DFT results

SrI2 in Pbca by r2SCAN+rVV10 -> net magnetic moment μ 0.00 μB per atom
La2Sm3Th3O12 in R3m, #160 by r2SCAN0 (remark: 4f moments left out; the magnetic order is undecided) -> net magnetic moment μ 0.05 μB per atom
CoTi3Se6S2 in C2/m, #12 by r2SCAN+rVV10 -> net magnetic moment μ 0.00 μB per atom
K2CaSc2Te5 in R3m, #160 by DFT-r2SCAN -> net magnetic moment μ 0.00 μB per atom